C16H8F6O6S2 in P-1, at 6 GPa by r2SCAN+D3(BJ) (remark: doubtful: the cell isn't fully relaxed) → computed band gap 1.61 eV
PuCo2Si2 in Fmmm, +0.75% uniaxial strain along [100] by PBEsol → lattice parameter a 5.428 Å, length of lattice vector b 5.396 Å, lattice parameter c 9.715 Å, crystal density 9.759 g/cm³, avg. NN distance rNN 2.398 Å, shortest Si nearest-neighbour distance 2.256 Å